Simulation summary

Formula; Space group; System; Functional; Remark; Result
the reaction RuCl2* + H* → RuCl* + HCl* on Al/Ru-terminated RuAl(110); -; -; rev-vdW-DF2; "this method missed its lab check; the barrier may be too low, as DFT didn't follow the whole path; the saddle is mainly another motion than the bond's breaking"; activation energy relative to the separately adsorbed reactants 2.08 eV
[Hf(H3SiO4)(OH)5]²⁻(aq) + H4SiO4(aq) ⇌ [Hf(H3SiO4)2(OH)4]²⁻(aq) + H2O; -; ligand, in any protonation state: silicate; PBE0-D3(BJ)/SMD//B3LYP-D4 with no outer waters; not checked against measurements, and ωB97M-V/SMD's mean absolute error on binding constants is 9.3 log units; common logarithm of the reaction equilibrium constant at 25 °C 7.6
amorphous Ga-Zn oxide (Ga:Zn = 1:2); -; "Ga atom (neighbours O at 1.75, 1.78 and 1.80 Å; nearest metal Zn at 3.12 Å; 2.46 Å from the defect) at an O vacancy (charge +2; the missing O was bonded to 1 Ga and 2 Zn; nearest metals Zn at 2.1 Å, Zn at 2.1 Å, Ga at 2.5 Å, Zn at 2.9 Å and Zn at 3.3 Å)"; r²SCAN ΔSCF; "not checked against measurements; a learned potential made the glass; includes a lasting rearrangement of the glass; without the cell's charged background, about 0.2 eV higher per unit of positive charge"; ΔE_B(Ga 2p) with respect to the pristine-film Ga average 0.95 eV
hydroxylated α-Al2O3(0001) with 15.3 bridging OH per nm²; -; reaction O-H* + AlHMe2 → O-AlMe2* + H2 (first ligand exchange), 1.37 nm² surface cell; rev-vdW-DF2//r²SCAN+rVV10; not checked against measurements; "E_ads before reaction (negative = bound) -1.72 eV; energy of reaction ΔE_r at the most favourable site studied (reactants and products both separated) -2.29 eV"
a-InGaO (In:Ga = 2:1); -; "O atom (bonded to 1 In and 2 Ga; 2.58 Å from the defect) at interstitial H (charge -1; as H on metal; nearest metals Ga at 1.7 Å, In at 1.9 Å, In at 2.9 Å, In at 3.2 Å and Ga at 3.6 Å)"; HSE06 on r²SCAN geometries; "such values missed their lab check; a learned potential made the glass; usually not the lowest form at this charge"; oxygen-17 quadrupolar coupling C_Q 5.71 MHz
a-Ga2O3 with interstitial F; -; averaged over sites; HISS; "a learned potential made the glass; not checked against measurements; a lower hop is often missed; one hop doesn't show how mobile it is"; smallest single-hop migration energy barrier for F at charge -1 0.97 eV
amorphous Si3N4 surface terminated with 4.3 NH2 and 4.3 NH groups per nm²; -; band of the symmetric N-H stretch of weakly hydrogen-bonded NH2 bonded to Si (one mode per cell) at the reacting site after the step N-H* + SiMe3(NMe2) → N-SiMe3* + HNMe2, 1.2 nm² supercell; PBEsol; "not checked against measurements; one small patch, and a learned potential made the glass; the product may have lower forms; rough, from few k-points"; infrared intensity per cell, sum of the two in-plane polarizations 55 km/mol
monoclinic hafnia; P21/c, No. 14; N in an interstitial position complexed with substitutional Sn on the Hf site, defect charge +2, electron spin 1/2, point symmetry ~C1; HSE06; -; "net spin magnetization summed over all Hf sites 0.01 electrons; net spin magnetization summed over all N sites 0.67 electrons; net spin magnetization summed over all O sites 0.32 electrons; net spin magnetization summed over all Sn sites 0.00 electrons"
cubic boron arsenide; F-43m, No. 216; substitutional Si on the B site complexed with an As-on-B antisite, minimum-energy configuration at every charge state; r2SCAN; not checked against measurements; "ΔV_rel (q = -1, E_F = E_V) 30.6 Å³; charge-state -1 relaxation volume, Fermi level pinned to the conduction band edge 31.8 Å³; (dE_f/dε_∥)_min over orientations, (001) biaxial strain, tension positive, q = -1, E_F = E_VBM -452 meV/%; (dE_f/dε_∥)_max over orientations, (001) biaxial strain, tension positive, q = -1, E_F = E_VBM -337 meV/%; strain derivative of the defect formation energy for uniaxial stress along [110] (tensile strain positive), charge state -1, E_F at the VBM, minimum over defect orientations -226 meV/%; max. dE_f/dε over orientations (uniaxial stress ∥ [110], tensile ε > 0, q = -1, E_F = E_VBM) -148 meV/%"
zirconium silicate; I41/amd, No. 141; substitutional N on the O site, charge +2, spin 1/2, about C1 symmetry, nucleus: O with 1 Si at 1.60 Å and 2 Zr at 2.16 to 2.32 Å, 2.8 Å from the atom with the most spin; DD-PBE0 on HSE06 geometries; a lower, rearranged state exists; "¹⁷O isotropic hyperfine coupling constant -3.72 MHz; ¹⁷O dipolar hyperfine coupling T (A∥ = a_iso + 2T) -4.54 MHz; ¹⁷O nuclear quadrupole coupling e²Qq/h -2.75 MHz; site spin magnetisation (Voronoi-cell integration) 0.024 electrons"
gas-phase dissociative ionization e⁻ + La(OEt)3 → La(OEt)2⁺ + OEt + 2 e⁻; -; -; PBE0-D3(BJ)//ωB97X-D3(BJ); "not checked against measurements; a structure keeps a stray imaginary mode"; thermochemical threshold E_th(0 K) 9.12 eV
amorphous InGaZnO_x (In/Ga/Zn molar ratio 2/3/1); -; "In atom (bonded to 5 O; 3.22 Å from the defect) at interstitial H (charge +1; as a hydroxyl; nearest metals Ga at 2.3 Å, Ga at 2.6 Å, In at 2.6 Å, In at 3.0 Å and Ga at 3.0 Å)"; HSE06 on r²SCAN geometries; "such values missed their lab check, which had only other elements; a learned potential made the glass"; nuclear quadrupole interaction constant C_Q(¹¹⁵In) 176 MHz
wurtzite gallium nitride; -; substitutional P on the N site complexed with substitutional Fe on the Ga site, q = +1, S = 2, approx. C3v; PBEsol on HSE06 geometries; may be spin-contaminated; "net spin magnetization summed over all Fe sites 3.10 electrons; net spin magnetization summed over all Ga sites 0.19 electrons; net spin magnetization summed over all N sites 0.75 electrons; net spin magnetization summed over all P sites -0.04 electrons"
zirconium carbide; Fm-3m, No. 225; vacancy-mediated Pt diffusion, Zr-substitutional, in a pair with V_Zr, rich limits at Δμ_i = 0 or zero vacancy formation energy, whichever is reached first, without other compounds; PBEsol on r²SCAN geometries; "the same calculation in r2SCAN missed its lab check; a lower path may be missing; diffusion in real samples may be far faster"; "diffusion activation energy at the equilibrium vacancy concentration under Zr-rich conditions 10.49 eV; diffusion activation energy at the equilibrium vacancy concentration under C-rich conditions 9.52 eV"
ordered AlSb0.75As0.25; P-43m, No. 215; substitutional Te on the Sb site, ordered phase of the alloy; DD-RSH-CAM; this method missed its lab check; "q_max (stable charge states) 1 e; lowest thermodynamically stable charge state 0.00 e"
α-cristobalite SiO2(101) with 4.9 OCH3 per nm²; -; one impact of a neutral 50 eV Ar atom, incident along the normal, on a line that passes 2.00 Å from H 1.9 Å above the top and 1.51 Å from H 0.6 Å above the top, slab at 0 K, depths below the host's highest atom, negative above it; r²SCAN molecular dynamics; one trajectory, not a mean; "instantaneous slab kinetic energy (t = 26.2 fs) 1.31 eV; instantaneous slab kinetic energy (t = 30.6 fs) 2.32 eV; instantaneous slab kinetic energy (t = 49 fs) 6.08 eV; instantaneous slab kinetic energy (t = 68.4 fs) 16.16 eV; instantaneous slab kinetic energy (t = 117.7 fs) 7.31 eV; instantaneous slab kinetic energy (t = 253.4 fs) 5.31 eV"
zinc-blende gallium phosphide; F-43m, No. 216; substitutional O on the P site complexed with substitutional Mg on the Ga site, charge -1, spin 1/2, about Cs symmetry, nucleus: P with 4 Ga at 2.36 to 2.38 Å, 2.38 Å from the atom with the most spin; PBEsol on HSE06 geometries; "the isotropic part lacks core polarization; in a test radical the isotropic part was over 25% off the all-electron value"; "³¹P Fermi contact hyperfine constant 41.4 MHz; b(³¹P) (A∥ = a + 2b) 11.0 MHz"
second intermediate in the aqueous cleavage of the Si-O bond of Si(OH)3-OH by HF; -; "4 further explicit waters, etchant at 1 mol/L, associative path; at this point: adduct"; B3LYP-D4/C-PCM; -; "Si–O(leaving group) distance 1.851 Å; silicon–fluorine distance in the new bond 1.713 Å; new bond–leaving group bond angle 179 degrees"
gas-phase dissociation CrCp(OH) → Cr(OH) + Cp; -; -; ωB97M-V//ωB97X-D3(BJ); not checked against measurements; dissociation energy at 0 K 3.30 eV
initially unpassivated iridium (100) surface with oxygen adsorbed to an areal density of 6.8 atoms/nm²; -; removal of one surface atom as IrO2(g), surface unit cell of 1.18 nm²; r²SCAN+rVV10; "not checked against measurements; an upper bound"; energy cost of removal at the easiest site found, with any ligands abstracted from the surface 6.97 eV
Si-doped Σ9 (114)[1-10] symmetric tilt grain boundary of fcc Cu; -; on an Cu site in the boundary plane, one solute per 1.08 nm²; r2SCAN; this method missed its lab check; segregation energy relative to a substitutional site in bulk Cu (negative = favorable segregation) -0.12 eV
clean m-ZrO2(-111); -; "Cl atom (bonded to Ta; Cl-Ta 2.32 Å) of intact adsorbed TaCl5, adsorbed at an areal density of 0.75/nm²"; HSE06 ΔSCF on r²SCAN+rVV10 geometries; its lab check passed, but had no case like this; Cl 2p3/2 core ionization energy (relative to the vacuum level of the surface with no adsorbate, calibrated using one experimental peak) 203.69 eV
a free-standing (0001) film of 7 cation layers cut from wurtzite (P63mc) AlN; -; 2×2 cell, with 3 × (OH⁻ added on the positive face and H⁺ added on the negative face), doped with 1 Lu for Al per 33 Å² cell, dopants in the outermost cation layer at the polarization's positive face; r²SCAN on r²SCAN+rVV10 geometries; "the same calculation in r2SCAN+rVV10 missed its lab check; includes a lasting rearrangement of the host"; Lu segregation energy relative to the film centre, negative when favourable -3.095 eV per Lu
(CH3)3CN dissociation step Mo((CH3)3CN)2(N(CH3)2)2* → Mo((CH3)3CN)(N(CH3)2)2* + (CH3)3CN* on Mo(321), NH precoverage 9.0 nm⁻²; -; 1.67 nm² surface supercell; RPBE//rev-vdW-DF2; "the layer rearranges into a higher form than its reference, and a lower one may exist; it may split as it lands; the barrier may be far too high, as the path may not begin at the reactant's lowest pose; the search may have missed a lower arrangement of the layer; DFT didn't follow the whole path; the reactant is unbound in this method, so this means little"; intrinsic activation energy of the surface step, from the adsorbed reactant 3.19 eV
O interstitial near the SiO2/4H-SiC(1-100) interface; -; depth 0.1 Å in amorphous SiO2 measured from interface 2, bonds to 1 C and 2 Si in the +2 charge state and to 2 Si in the -2 state; HSE06; "one site in one model; this method missed its lab check"; "(+1/0) charge transition level above the a-SiO2 VBM 3.49 eV; energy from the +1/0 transition level up to the amorphous SiO2 CBM 3.99 eV"
the reaction Mo((CH3)3CN)2(NH3)* → Mo((CH3)3CNH)((CH3)3CN)(NH2)* on Mo/N-terminated β-Mo2N(001); -; -; harmonic transition-state theory on RPBE//rev-vdW-DF2; the program warned about an electronic state; "log10 of the forward rate constant in s⁻¹ at 200 °C 2.5; log10 of the forward rate constant in s⁻¹ at 300 °C 4.2; log10 of the forward rate constant in s⁻¹ at 400 °C 5.4; common logarithm of the rate constant of the back reaction in s⁻¹ at 300 °C 4.8"
silicon-rich hydrogenated amorphous silicon nitride (SiN:H) with 13% H (modelled as Si52N56H16); -; one H2 molecule, at one cell's bottleneck, in a ring of 6 Si and 4 N atoms, centred 1.81 Å from the nearest atom of the undisturbed glass, closest contact H to N 1.81 Å; r²SCAN on r²SCAN+rVV10 geometries; "not checked against measurements; the glass is a bond-switching model"; "activation energy of permeability (peak of the lowest-barrier path across the glass, gas-phase reference) 1.52 eV; diffusion barrier (highest point on the lowest-barrier path through the glass, relative to the lowest-energy site) 1.53 eV"
AlSb; F-43m; O on Sb's site at the Sb core of the 30° Shockley partial, Burgers vector 1/6⟨112⟩, line along ⟨110⟩, glide plane (111), core structure: glide set, with its core atoms paired along the line, one defect per 17.5 Å of line; r2SCAN; "this method missed its lab check in Si; includes the potential of a charged line, which depends on the cell"; defect–dislocation interaction energy at defect charge q = -1, with attraction counted as positive 1.95 eV
a-GaZnO (Ga:Zn = 1:5); -; "O atom (bonded to 4 Zn; 3.17 Å from the defect) at an O vacancy (charge 0; the missing O was bonded to 1 Ga and 3 Zn; nearest metals Zn at 1.4 Å, Zn at 1.8 Å, Zn at 1.9 Å, Ga at 3.0 Å and Zn at 3.4 Å)"; LAK on r²SCAN geometries; "such values missed their lab check; a learned potential made the glass; includes a lasting rearrangement of the glass"; oxygen-17 quadrupolar coupling C_Q -1.48 MHz
MgAl2O4 glass; -; reaction Mg-O + HF → Mg-F + H-O of one molecule with one Mg-O bond, one representative site: d(Mg–O) = 2.32 Å, attacked Mg neighbors 6 O, leaving O neighbors 2 Al + 2 Mg, ∠Mg–O–X = 84°, 91°, 134° from this bond; PBE0-D3(BJ) on r²SCAN+rVV10 geometries; "the same calculation in r2SCAN+rVV10 missed its lab check on reaction energies; a learned potential made the glass; other bonds change too; the search is unsure in glasses with a metal; the molecule falls apart with no barrier"; overall reaction energy from the free gas molecule and guest-free glass to the product (negative if downhill) -0.69 eV
hexagonal lanthana; -; substitutional Ti on the La site, charge 0, spin 1/2, about Cs symmetry, nucleus: O with 1 Ti at 1.91 Å and 3 La at 2.50 to 2.58 Å, 1.91 Å from the atom with the most spin, mean of 2 alike; PBEsol on HSE06 geometries; -; "¹⁷O isotropic hyperfine coupling constant 3.33 MHz; ¹⁷O dipolar hyperfine coupling T (A∥ = a_iso + 2T) -0.67 MHz; ¹⁷O nuclear quadrupole coupling e²Qq/h -0.31 MHz; site spin magnetisation (Voronoi-cell integration) 0.001 electrons"
uncovered GaSb (110) crystal face; -; etch step CH3Cl(g) → CH3 (on 1 Sb) + Cl (on 1 Ga) (CH3Cl breaking its C-Cl bond), 1.58 nm² supercell; r²SCAN+rVV10; -; "vibrational zero-point correction to ΔE‡ with respect to the pre-reaction adsorption complex -0.03 eV; zero-point energy correction to the TS energy with respect to the isolated reactants -0.01 eV; zero-point energy term in the adsorption energy of the pre-reaction complex 0.02 eV; ZPE correction to the reaction energy (separated reactants → product) -0.02 eV"